Relaxed structures from a DFT study of the reaction CH3CH2I* → CH3CHI* + H* on Ir(111) precovered with 7.8 Cl per nm²

They can include metastable forms and reference structures, such as a clean host or a free molecule. Learned potentials proposed many of the starting structures, and made any amorphous part.

A slab (Cl8Ir96), relaxed in rev-vdW-DF2 with the first 64 atoms held:
104
Lattice="10.9144 0 0 -5.4572 9.4522 0 0 0 30" pbc="T T F"
Ir 1.364 0.788 6
Ir 4.093 0.788 6
Ir 6.822 0.788 6
Ir 9.55 0.788 6
Ir 0 3.151 6
Ir 2.729 3.151 6
Ir 5.457 3.151 6
Ir 8.186 3.151 6
Ir -1.364 5.514 6
Ir 1.364 5.514 6
Ir 4.093 5.514 6
Ir 6.822 5.514 6
Ir -2.729 7.877 6
Ir 0 7.877 6
Ir 2.729 7.877 6
Ir 5.457 7.877 6
Ir 0 0 8.228
Ir 2.729 0 8.228
Ir 5.457 0 8.228
Ir 8.186 0 8.228
Ir -1.364 2.363 8.228
Ir 1.364 2.363 8.228
Ir 4.093 2.363 8.228
Ir 6.822 2.363 8.228
Ir -2.729 4.726 8.228
Ir 0 4.726 8.228
Ir 2.729 4.726 8.228
Ir 5.457 4.726 8.228
Ir -4.093 7.089 8.228
Ir -1.364 7.089 8.228
Ir 1.364 7.089 8.228
Ir 4.093 7.089 8.228
Ir 0 1.575 10.456
Ir 2.729 1.575 10.456
Ir 5.457 1.575 10.456
Ir 8.186 1.575 10.456
Ir -1.364 3.938 10.456
Ir 1.364 3.938 10.456
Ir 4.093 3.938 10.456
Ir 6.822 3.938 10.456
Ir -2.729 6.301 10.456
Ir 0 6.301 10.456
Ir 2.729 6.301 10.456
Ir 5.457 6.301 10.456
Ir -4.093 8.665 10.456
Ir -1.364 8.665 10.456
Ir 1.364 8.665 10.456
Ir 4.093 8.665 10.456
Ir 1.364 0.788 12.684
Ir 4.093 0.788 12.684
Ir 6.822 0.788 12.684
Ir 9.55 0.788 12.684
Ir 0 3.151 12.684
Ir 2.729 3.151 12.684
Ir 5.457 3.151 12.684
Ir 8.186 3.151 12.684
Ir -1.364 5.514 12.684
Ir 1.364 5.514 12.684
Ir 4.093 5.514 12.684
Ir 6.822 5.514 12.684
Ir -2.729 7.877 12.684
Ir 0 7.877 12.684
Ir 2.729 7.877 12.684
Ir 5.457 7.877 12.684
Ir 5.458 0.013 14.899
Ir 8.173 0.002 14.941
Ir -1.359 2.361 14.875
Ir 4.083 2.357 14.921
Ir 6.814 2.363 14.897
Ir -2.734 4.744 14.9
Ir 2.73 4.721 14.874
Ir 5.469 4.731 14.933
Ir -1.365 7.082 14.894
Ir 1.376 7.086 14.883
Ir -2.715 9.435 14.888
Ir 5.464 9.437 14.892
Ir 1.348 2.362 14.958
Ir -0.016 4.726 14.952
Ir 4.091 7.093 14.966
Ir 6.813 7.084 14.965
Ir 8.15 1.566 17.038
Ir 4.097 3.916 17.046
Ir -1.355 8.676 17.022
Ir -0.01 1.567 17.087
Ir 2.724 1.571 17.106
Ir -1.338 3.941 17.086
Ir 1.372 3.924 17.122
Ir 6.799 3.959 17.062
Ir -0.001 6.289 17.053
Ir 2.739 6.271 17.088
Ir -4.058 8.665 17.083
Ir 1.397 8.668 17.084
Ir 4.096 8.661 17.111
Ir 5.446 1.587 17.153
Ir -2.713 6.306 17.165
Ir 5.441 6.299 17.17
Cl 8.186 3.203 18.961
Cl 0.204 7.84 18.997
Cl 2.335 0.28 19.117
Cl 10.011 0.428 19.14
Cl 2.15 4.965 19.144
Cl 5.355 1.747 19.468
Cl 5.242 6.226 19.462
Cl -2.527 6.333 19.471
